First-principles data

MgZnHfTiN4 (P2/m) / N12 (remark: doubtful: the cell and its end members may not have kept one structure) / energy of mixing from Mg2HfTiN4 and Zn2HfTiN4 in the P2/m structure: -11.49 meV/atom